At the HISS level, BaSrCrO4 [P21/m] shows a total magnetic moment per atom of 0.29 μB/atom. According to DFT (LDA), TiCo2Al2 [R3m] has a total magnetic moment per atom of 0.09 μB/atom. At the DFT-HSE06 level, a (010) slab of sanguite (potassium trichlorocuprate(II)) (slab thickness = 13.7 Å) (remark: not the ground state) shows a total magnetic moment per atom of 0.20 μB/atom. According to DFT-HSE06, a (11-20) slab of MnNiSn [P63/mmc] (slab thickness = 4.3 Å) has a total magnetic moment per atom of 1.67 μB/atom.